First-principles data

- gas-phase protolysis Sc(Me-amd)Cp2 + HCl → Sc(Me-amd)CpCl + CpH, Me-amd: N,N'-dimethylacetamidinate: ωB97X-D3(BJ) reacting Sc-C bond length in reactant 1 2.47 Å, Mayer's bond order for the reacting scandium-carbon bond in the first-listed reactant 1.74, first reactant's Hirshfeld charge on scandium 0.42 e, d(H–Cl) of the reacting bond in the second reactant 1.28 Å, Mayer bond index for the H-Cl bond that reacts in the second reactant 0.99